First-principles data

According to DFT (r2SCAN), Ca2N2Se [P-1] has a computed smallest direct gap of 0.85 eV.
According to r2SCAN+rVV10, C15H15NSe2 [P-1] has an electron density-of-states effective mass of 2.9 m_e, a conduction band effective density of states N_c at 300 K of 1.2e+20 per cm³, an energy distance from the lowest conduction band to the next of 0.01 eV, a hole effective mass of 13 m_e, a hole density-of-states effective mass of 9.1 m_e and an effective density of states for holes at T = 300 K of 6.9e+20 per cm³.